First-principles data

HISS predicts that the (V<sub>O</sub> + Zr<sub>Si</sub>) complex in low quartz (silica) (total magnetic moment 1 μB for q = +1 and 0 μB for q = 0) (remark: one charge is never the lowest (negative U); such values missed their lab check) has an emission width at 0 K (electron capture at charge +1) of 0.72 eV and an emission width at 0 K (hole capture at charge 0) of 0.70 eV.

r2SCAN on HSE06 geometries gives B on N's site next to Mg on B's site in h-BN [P63/mmc] (at the measured lattice, charge 0, spin 1/2, about C1 symmetry, nucleus: B with 2 N at 1.42 to 1.47 Å and 1 B at 1.61 Å, 1.61 Å from the atom with the most spin, mean of 2 alike) (remark: in a test radical the isotropic part was over 25% off the all-electron value) an isotropic ¹¹B hyperfine coupling a of -23.6 MHz and an axial ¹¹B hyperfine coupling b (A∥ = a + 2b) of 3.43 MHz.

PBEsol (partly with r2SCAN force constants) + T-matrix and Boltzmann transport predicts that a Cu<sub>Ga</sub> center in gallium antimonide (GaSb) (defects of charge -2 at 1 × 10²⁰ cm⁻³, no scattering by free electrons or holes) (remark: the same calculation in r2SCAN missed its lab check on dopants that give free carriers; the defect's scattering is probably a little low; the host's gap nearly or wholly closes in this functional) has a lattice thermal conductivity at 300 K (free paths limited by boundaries to 20 nm) of 3.75 W/(m K), a lattice thermal conductivity at 300 K (free paths limited by boundaries to 100 nm) of 8.13 W/(m K) and a lattice thermal conductivity at 300 K (free paths limited by boundaries to 1000 nm) of 16.0 W/(m K).

r2SCAN with a full core hole gives an O atom (of a hydroxyl; neighbours Zn at 2.05 Å (which has 4 O), Zn at 2.12 Å (4 O), In at 2.25 Å (6 O); H at 0.971 Å; 0.97 Å from the defect) at interstitial H (charge +1; as a hydroxyl; nearest metals Zn at 2.4 Å, Zn at 2.5 Å, In at 2.7 Å, In at 2.7 Å and Zn at 3.0 Å) in amorphous In-Zn oxide (In:Zn = 1:2) (remark: such values missed their lab check; a learned potential made the glass) a shift of the onset of the O K-edge absorption (relative to the same atom without the defect) of 2.13 eV and a shift of the centroid of the O K-edge absorption (relative to the same atom without the defect) of 0.82 eV.

HSE06 on r2SCAN geometries gives a Zn atom (bonded to 5 O; 3.62 Å from the defect) at an O vacancy with one H 3.5 Å away (charge -1; as H on metal; the missing O was bonded to 1 In and 2 Ga; the metals nearest to the vacant site are In at 1.5 Å, Ga at 1.7 Å, In at 2.6 Å, Ga at 2.9 Å and Ga at 3.2 Å) in amorphous In-Ga-Zn-O (In:Ga:Zn = 1:2:1) (remark: such values missed their lab check; a learned potential made the glass; metals trap two of the electrons, and in HSE06 such forms are almost never as stable as charge +1) a quadrupole coupling C_Q of ⁶⁷Zn of 11.8 MHz.

harmonic transition-state theory on r2SCAN+rVV10//rev-vdW-DF2 gives the elementary step Ni(PF<sub>3</sub>)<sub>4</sub>* → Ni(PF<sub>3</sub>)<sub>3</sub>* + PF<sub>3</sub>* over the Al/Ni termination of NiAl(110) after deposition of 12.2 Al atoms per nm² (surface cell area 1.64 nm²) (remark: the same calculation in rev-vdW-DF2 missed its lab check on clean surfaces' barriers; may be too fast, as any rise to the separated fragments isn't counted) a log10 of the reaction probability per collision from the gas (300 °C) of -10.4.

DFT (r2SCAN) gives an In atom (bonded to 5 O; to 6 O without the defect; 2.72 Å from the defect) at an O vacancy holding one H (charge +1; as H on metal; the missing O was bonded to 1 In, 1 Ga and 1 Zn; nearest metals Ga at 2.1 Å, Zn at 2.1 Å, In at 2.7 Å, Ga at 2.7 Å and Zn at 3.1 Å) in amorphous In-Ga-Zn-O (In:Ga:Zn = 1:4:1) (remark: not checked against measurements; a learned potential made the glass; without the cell's charged background, about 0.2 eV higher per unit of positive charge; with the core hole its sign may differ) an initial-state In 1s binding-energy shift (relative to its element's mean in the defect-free film) of 0.56 eV and an initial-state In 1s binding-energy shift (relative to the same atom without the defect) of 0.27 eV.

hybrid DFT (HSE06) predicts that a near-interface V_C at the polar faces of 4H-SiC under nitrided SiO<sub>2</sub> (6.4 Å into the 4H-SiC from interface 1, the Si face, (0001), of 4H-SiC against nitrided SiO2, at a site bonded to 4 Si) (remark: one site in one model; this method missed its lab check) has a vertical level above valence band of 4H-SiC (charge +2 to +1) of 2.05 eV, a relaxation energy after the vertical transition (charge +2 to +1) of 0.61 eV, a vertical level above valence band of 4H-SiC (charge +1 to +2) of 0.76 eV, a relaxation energy after the vertical transition (charge +1 to +2) of 0.68 eV and a mass-weighted displacement ΔQ between the charge states (+2/+1) of 2.2 amu^½ Å.

r2SCAN+rVV10 predicts that a gain peak (mostly the N-H stretch of hydrogen-bonded NH bonded to two Si; the higher in wavenumber of 2 such) in the infrared difference spectrum (after less before, reacting groups only, field normal to the surface, 20 cm-1 line width) of the step N-H* + SiHCl3 → N-SiHCl2* + HCl on (0001) face of beta-Si<sub>3</sub>N<sub>4</sub> carrying 6.0 NH<sub>2</sub> sites and 6.0 NH sites per nm² (cell area 1.5 nm²) (remark: not checked against measurements; the product may have lower forms) has an infrared intensity gained (per cell, as that of one line of the same height) of 19 km/mol.

PBEsol (partly with r2SCAN force constants) + T-matrix and Boltzmann transport predicts that V_O in indium gallium zinc oxide (ZnInGaO<sub>4</sub>) [No. 160] (ordered cell, site: O (nearest neighbors 1 Ga, 3 Zn), charge state: +2, carrier scattering excluded, directional avg.) (remark: the same calculation in r2SCAN missed its lab check on dopants that give free carriers; the defect's scattering is probably a little low; the real, disordered material conducts heat much less well; a lower structure may have been missed; this charge state may not be the stable one) has a threshold defect concentration (lowering the lattice thermal conductivity at 300 K by 10%) of 2.6e+19 cm⁻³ and a threshold defect concentration (lowering the lattice thermal conductivity at 300 K by 50%) of 6.2e+20 cm⁻³.

hybrid DFT (HSE06) gives an Si₂=N• dangling bond with added H near the polar-face Si<sub>3</sub>N<sub>4</sub>/Al<sub>0.25</sub>Ga<sub>0.75</sub>N interface (interface 2, Al<sub>0.25</sub>Ga<sub>0.75</sub>N (000-1) (N face)/amorphous Si<sub>3</sub>N<sub>4</sub>, d = 1.8 Å into the Si<sub>3</sub>N<sub>4</sub>) (remark: one site in one model; a lower structure may be missing; not checked against measurements) a binding energy (positive if bound) relative to interstitial H 5.7 Å into the amorphous Si3N4 (Fermi level at the VBM of Al0.25Ga0.75N) of 0.16 eV and a binding energy (positive if bound) relative to interstitial H 5.7 Å into the amorphous Si3N4 (Fermi level at mid-gap of Al0.25Ga0.75N) of 1.79 eV.

HSE06 on r2SCAN geometries gives a Ga atom (neighbours O at 1.80, 1.84, 1.85 and 1.89 Å; nearest metal Ga at 2.95 Å; 4.45 Å from the defect) at an O vacancy (charge +1; the missing O was bonded to 2 Ga and 1 Zn; nearest metals Ga at 1.6 Å, Zn at 1.8 Å, Ga at 3.1 Å, Zn at 3.3 Å and Ga at 3.5 Å) in gallium zinc oxide (amorphous, 2 Ga per 1 Zn) (remark: not checked against measurements; a learned potential made the glass; this method's Ga and In couplings were 30 to 70% too small in two measured radicals; the isotropic part lacks core polarization; this form is never the stable one in HSE06) an isotropic ⁶⁹Ga hyperfine coupling of 77.0 MHz, a principal ⁶⁹Ga hyperfine value (smallest in size) of 73.6 MHz, a principal ⁶⁹Ga hyperfine value (middle in size) of 73.8 MHz and a principal ⁶⁹Ga hyperfine value (largest in size) of 83.6 MHz.

RPBE predicts that a single Pd adatom on bare CoSi2(111), ending in a Si-Co-Si trilayer (remark: the same calculation in r2SCAN+rVV10 missed its lab check on metal adatoms) has an adsorption energy from the free atom (negative if bound) of -4.145 eV.

optB88-vdW//rev-vdW-DF2 gives the reaction Ir(CH2CHCHCH2)(Cp)* → Ir(CH2CHCCH2)(Cp)* + H* on Ir(211) (remark: the same calculation in rev-vdW-DF2 missed its lab check; the barrier may be too low, as DFT didn't follow the whole path; DFT didn't follow the whole path) an activation barrier from the adsorbed reactant of 0.25 eV.

r2SCAN+rVV10 predicts that the reaction NMe2* + H* → HNMe2 (ligand's removal by adsorbed hydrogen; following HNMe2 → NMe2* + H*) on Pt(111) surface, no adsorbates or surface termination groups (1.07 nm² surface cell) (remark: its electronic state is in doubt) has a H-N distance at the transition state (a bond that the reaction forms) of 1.86 Å, a H-Pt distance at the transition state (a bond that the reaction breaks, shortest of 3) of 1.59 Å, a H-Pt distance at the transition state (a bond that the reaction breaks, longest of 3) of 3.54 Å, a N-Pt distance at the transition state (a bond that the reaction breaks, shorter of two) of 2.02 Å, a N-Pt distance at the transition state (a bond that the reaction breaks, longer of two) of 3.71 Å and a lower bound on the transition state's imaginary frequency of 450 cm-1.

rev-vdW-DF2 gives the reaction Cu(hfac)(cod)* → Cu(cyclo[CH2CH2CHCHCH2CHCHCH])(hfac)* + H* on Al-terminated θ-CuAl2(001) precovered with 21.9 Cu per nm² (1.83 nm² cell, cod: 1,5-cyclooctadiene, hfac: hexafluoroacetylacetonate) (remark: the barrier may be far too high, as the path may not begin at the reactant's lowest pose; counts from the reactant's rearranged layer; the top may be too high, as its layer is in a higher form than the reactant's; the layer is metastable) a C-H distance in the transition state (breaking bond) of 1.66 Å, a magnitude of the transition state's imaginary frequency (rigid slab) of 820 cm-1, a net Bader charge on the adsorbate in the transition state of -0.75 e and a zero-point correction to the forward barrier of -0.18 eV.